Simulation summary

Formula & Symmetry & System & Functional & Remark & Seebeck coefficient at 600 K and a carrier concentration of 1e+18 cm⁻³ [μV/K] & Seebeck coefficient at 600 K and a carrier concentration of 1e+19 cm⁻³ [μV/K] & Seebeck coefficient at 600 K and a carrier concentration of 1e+20 cm⁻³ [μV/K] & Seebeck coefficient at 600 K and a carrier concentration of 1e+21 cm⁻³ [μV/K] \\
\hline
CaSO4·2H2O & C2/c & holes & HSE06 + SOC & The holes are so heavy that they may hop rather than move in bands, which the calculation assumes & 874 & 676 & 477 & 279 \\